First-principles data

Compound  Case  Method  Remark  Result
the bcc Mo(110) / 7.2 F atoms per nm² / hcp Ru(0001) junction  listed from the bottom up, matched at 14:15 surface cells, strained by up to 1.4%, each crystal's close-packed rows turned from the last one's by 11°  LAK + Landauer transport  the same calculation in r2SCAN missed its lab check on sharp joins of pure metals; an idealized interface  RA product 1.19 fΩ m²; ⟨R⟩ for electrons impinging from the bottom Mo lead 54.5 %; R̄ (incident from top Ru) 69.1 %; Landauer conductance per unit cross-sectional area 0.5180 ×10¹⁵ S/m²
gaseous Mn(CO)2  name: dicarbonylmanganese  ωB97M-V//ωB97X-D3(BJ)  a ground state's spin is unsure; spin-contaminated  anion relaxation energy (E_relaxed − E_neutral geometry) -0.13 eV
indium gallium oxide (amorphous, 3 In per 1 Ga)  O atom (bonded to 4 In; 3.97 Å from the defect) at interstitial H (charge -1; as a hydroxyl; nearest metals Ga at 2.5 Å, In at 2.6 Å, In at 2.9 Å, Ga at 3.0 Å and In at 3.1 Å)  HSE06 on r²SCAN geometries  such values missed their lab check; a learned potential made the glass; metals trap two of the electrons, and in HSE06 such forms are almost never as stable as charge +1  ¹⁷O NMR quadrupolar coupling parameter C_Q 1.94 MHz
Tc + Cs system (two neutral atoms in free space)  energies in the center-of-mass system, classical scattering by the repulsive branch of the lowest state identified  scalar-relativistic MP2  not checked against measurements  diffusion cross-section Q⁽¹⁾ at E = 100 eV 5.51 Å²; diffusion cross-section Q⁽¹⁾ at E = 300 eV 3.56 Å²; diffusion cross-section Q⁽¹⁾ at E = 1000 eV 1.97 Å²; diffusion cross-section Q⁽¹⁾ at E = 3000 eV 1.07 Å²
oxidation of the silicon–hydrogen bond of SiHF₂-H with H₂O₂ in aqueous medium  reactants plus 3 explicit H2O, etchant conc. 1 M, multistep oxidative route  DLPNO-CCSD(T)/CBS//B3LYP-D4 plus ωB97M-V/SMD solvation  this method missed its lab check  Gibbs free energy of the reactant complex relative to the separated reactants at 25 °C 28.7 kJ/mol; free energy of TS1 (Si–O formation with H transfer) relative to the isolated reactants at 25 °C 48.9 kJ/mol; G_rel of the intermediate (adduct, 25 °C, separated reactants as reference) 41.6 kJ/mol; Gibbs energy of the second transition state relative to the separated reactants (Si-O forms, H-O forms, Si-H breaks, O-O breaks and H transfer, 25 °C) 88.2 kJ/mol; ΔG of the product complex vs. separated reactants (25 °C) -445.2 kJ/mol
STHs (O-O peroxide defect, q = +2) in a-In-Zn-O (In/Zn = 2/1)  -  DD-PBE0  a learned potential made the glass; not checked against measurements, and a related check on crystals missed  σ[ε(+2/0)] across sites at the VBM 0.11 eV; inter-site SD of the +2/0 charge transition level (CTL) with respect to E_VBM, for sites at the top of the VB 0.09 eV
amorphous In-Ga-Zn oxide (In:Ga:Zn = 1:3:2)  O atom (bonded to 2 In, 1 Ga and 1 Zn at 1.91 to 2.25 Å), defect-free, quenched sample 5  r2SCAN  such values missed their lab check; a learned potential made the glass  ¹⁷O NMR quadrupolar coupling parameter C_Q -2.81 MHz; electric-field-gradient (EFG) asymmetry η 0.77
the gas-phase ion-pair formation e⁻ + W(CO)5(PH3) → W(CO)4(PH3)⁻ + CO⁺ + e⁻  -  ωB97M-V//ωB97X-D3(BJ)  not checked against measurements  thermochemical onset at 0 K 14.43 eV